PBEsol run on Sb2SeTe2, sheet (remark: doubtful) finished: IP = 5.47 eV
rev-vdW-DF2 run on W2SSe2Te [Cm], isolated sheet, 1 layer (remark: doubtful) finished: IP = 4.97 eV
LDA run on SnSb2Te4 [R-3m], isolated sheet, 1 layer finished: IP = 5.02 eV
PBE run on RbLi2H3(11-20) surface [P-3m1], 6.7 Å film (remark: doubtful: the cells may differ in a second way, such as a distortion that only some of them made, so their differences needn't come from the stated change) finished: IP = 3.43 eV